LiNbO3-type lithium metatantalate, interstitial platinum atom (Ptᵢ) by r²SCAN → Bader charge of the Pt atom (defect charge 0) -0.06 e, Bader charge of the Pt atom (defect charge -2) -0.79 e